DFT results

Ba12 Ca6 Sr1 (R-3, No. 148) | r2SCAN | absolute value of the nuclear quadrupole coupling constant of calcium 0.624 MHz | highest Ca NQR frequency 0.133 MHz
Hf1 Nb2 Re3 (P4/mmm, No. 123) | r2SCAN | absolute value of the nuclear quadrupole coupling constant of niobium 1.45 MHz | highest Nb NQR frequency 0.242 MHz
Ni3B7O13I (F-43c) | r2SCAN+U | absolute value of the nuclear quadrupole coupling constant of iodine 20.8 MHz | highest I NQR frequency 6.23 MHz
B1 In1 Ir2 Ni1 (P4/mmm, No. 123) | r2SCAN | absolute value of the nuclear quadrupole coupling constant of indium 96.6 MHz | highest In NQR frequency 16.1 MHz | electric field gradient V_zz at B 0.48 ×10²¹ V/m² | (V_xx − V_yy)/V_zz at the B site 0.00 | absolute value of the nuclear quadrupole coupling constant of boron 0.475 MHz | highest B NQR frequency 0.237 MHz
As2 Sb1 Sc6 Se3 (C2/m, No. 12) | r2SCAN | absolute value of the nuclear quadrupole coupling constant of arsenic 3.69 MHz | highest As NQR frequency 1.97 MHz
Ba2 Mg1 Sn3 Zn4 (P-4m2, No. 115) | r2SCAN | absolute value of the nuclear quadrupole coupling constant of magnesium 6.55 MHz | highest Mg NQR frequency 1.96 MHz
B2 Cu1 Rh5 Zn2 (P4/mbm, No. 127) | r2SCAN | absolute value of the nuclear quadrupole coupling constant of zinc 3.91 MHz | highest Zn NQR frequency 1.10 MHz | electric field gradient V_zz at B 0.58 ×10²¹ V/m² | (V_xx − V_yy)/V_zz at the B site 0.45 | absolute value of the nuclear quadrupole coupling constant of boron 0.571 MHz | highest B NQR frequency 0.295 MHz
Eu2 O2 S1 (P-3m1, No. 164) | r2SCAN | absolute value of the nuclear quadrupole coupling constant of sulfur 5.62 MHz | highest S NQR frequency 2.81 MHz